First-principles data

According to PBEsol+D3(BJ), AuCuIn₂Se₂Te₂ [C2, no. 5] has a calculated band gap of 0.00 eV.

At the r²SCAN level, Hf4Fe3Ir [P4/mmm] shows a density of states within about 0.2 eV of the Fermi level of 0.518 states/eV per atom, a shear modulus (Hill average) of 69.67 GPa, a Young's modulus (Hill average) of 183.8 GPa, an elastic constant C11 of 254.0 GPa, an elastic constant C12 of 123.1 GPa and an elastic constant C13 of 127.7 GPa.